Calculated properties

1. polar orthorhombic (Pca21) Hf0.5Zr0.5O2 with Sc on 12.5% of the cation sites and compensating vacancies on 3.12% of the O sites, (111) film at 0% biaxial strain, one quasi-random Hf14Zr14Sc4O62 cell, uniform polarization reversal with the polar and spacer layers swapping roles: HSE06 on r2SCAN+rVV10 geometries (remark: not checked against measurements) ferroelectric switching barrier 37.8 meV per formula unit
2. Sc-substituted polar orthorhombic HfO2 with Sc on 6.25% of cation sites and 1.56% of the O sites vacant to compensate it, (001) film, in-plane biaxial strain +3%, a single quasi-random Hf30Sc2O63 configuration, best (lowest) unconstrained path found for reversing P in 32 f.u.: DFT (r2SCAN) (remark: not checked against measurements; the path passes a structure below both polar states; its saddle is one of uniform reversal) ferroelectric switching barrier 8.4 meV per formula unit
3. ferroelectric Pca21-phase HfO2 with uncompensated V_O (3.12% of O sites), (111) film at +2% biaxial strain, Hf32O62 cell, lowest unconstrained path found for polarization reversal in 32 formula units: HSE06 on r2SCAN+rVV10 geometries (remark: not checked against measurements; the saddle is unconfirmed; a path that begins at a vacancy wasn't tried) ferroelectric switching barrier 37.9 meV per formula unit
4. polar o-Hf0.5Zr0.5O2 co-doped on the cation sublattice with Sc (12.5%) and Mo (6.25%), zero stress, single Hf13Zr13Sc4Mo2O64 SQS, lowest-energy unconstrained switching path found, 32 f.u. reversed: DFT-LDA (remark: not checked against measurements) ferroelectric switching barrier 27.5 meV per formula unit
5. cation–anion codoped Pca2₁ Hf0.5Zr0.5O2 (Y on 3.12% of cation sites, H on 1.56% of anion sites), 0 GPa, one Zr16Hf15YO63H quasirandom supercell, spatially uniform +P to −P switching, tetragonal pathway: DFT (PBEsol) (remark: not checked against measurements) ferroelectric switching barrier 55.0 meV per formula unit, energy of the switched state relative to the initial state, with the dopant sites unchanged 7.4 meV per formula unit, half of the polarisation reversal 2P_s along the c-axis 52.4 μC cm⁻²
6. polar orthorhombic (Pca21) Hf0.5Zr0.5O2 with N on 3.12% of the anion sites and F on 3.12% of the anion sites, stress-free, one quasi-random Hf16Zr16O60N2F2 cell, lowest unconstrained path found for polarization reversal in 32 formula units: HSE06 on r2SCAN+rVV10 geometries (remark: not checked against measurements) ferroelectric switching barrier 68.0 meV per formula unit
7. wurtzite AlN co-doped with Sr (12.5% of cation sites) and Ge (12.5% of cation sites), zero stress, single Al36Sr6Ge6N48 SQS, lowest-energy unconstrained switching path found, 48 f.u. reversed: DFT (PBEsol) (remark: not checked against measurements) ferroelectric switching barrier 65.0 meV per formula unit
8. polar o-HfO2 with 6.25% of the cations replaced by Sn, -2% biaxially strained (111) film, disorder represented by a single Hf30Sn2O64 SQS, concerted polarization flip along the tetragonal pathway: DFT (PBEsol) (remark: not checked against measurements) ferroelectric switching barrier 58.6 meV per formula unit, energy of the switched state relative to the initial state, with the dopant sites unchanged -2.8 meV per formula unit, half of the polarisation reversal 2P_s along the c-axis 57.0 μC cm⁻²
9. Sc-substituted polar orthorhombic HfO2 with Sc on 12.5% of cation sites and 3.12% of the O sites vacant to compensate it, (111) film, in-plane biaxial strain 0%, a single quasi-random Hf28Sc4O62 configuration, best (lowest) unconstrained path found for reversing P in 32 f.u.: DFT (r2SCAN) (remark: not checked against measurements) ferroelectric switching barrier 37.4 meV per formula unit
10. Ca-substituted polar orthorhombic Hf0.5Zr0.5O2 with Ca on 6.25% of cation sites and 3.12% of the O sites vacant to compensate it, (111) film, in-plane biaxial strain 0%, a single quasi-random Hf15Zr15Ca2O62 configuration, best (lowest) unconstrained path found for reversing P in 32 f.u.: DFT (PBEsol) (remark: not checked against measurements) ferroelectric switching barrier 29.7 meV per formula unit
11. polar orthorhombic (Pca21) HfO2 with La on 3.12% of the cation sites and P on 3.12% of the cation sites, stress-free, one quasi-random Hf30LaPO64 cell, uniform polarization reversal with oxygen crossing the cation planes, through Pbcm: DFT (r2SCAN) (remark: not checked against measurements) ferroelectric switching barrier 181.2 meV per formula unit, energy of the switched state relative to the initial state, with the dopant sites unchanged 7.6 meV per formula unit, half of the polarisation reversal 2P_s along the c-axis 75.0 μC cm⁻²
12. wurtzite AlN with Mg on 16.7% of the cation sites and Hf on 16.7% of the cation sites, (0001) film at +2% biaxial strain, one quasi-random Al32Mg8Hf8N48 cell, uniform polarization reversal through the layered hexagonal structure: DFT (PBEsol) (remark: not checked against measurements) ferroelectric switching barrier 107.7 meV per formula unit, energy of the switched state relative to the initial state, with the dopant sites unchanged -6.3 meV per formula unit, half of the polarisation reversal 2P_s along the c-axis 100.8 μC cm⁻²